{"formula": "La4Pd3PtP2As2O4", "sg": "Fmm2, No. 42", "xc": "r2SCAN", "mean distance from Pt to its 4 nearest neighbours [Å]": 2.427}
{"formula": "Na4NiPtSe4", "sg": "Cm, No. 8", "xc": "PBEsol", "mean distance from Pt to its 4 nearest neighbours [Å]": 2.453, "mean distance from Ni to its 4 nearest neighbours [Å]": 2.349}
{"formula": "La4PdPt3P2As2O4", "sg": "Fmm2, No. 42", "xc": "r2SCAN", "mean distance from Pt to its 4 nearest neighbours [Å]": 2.443}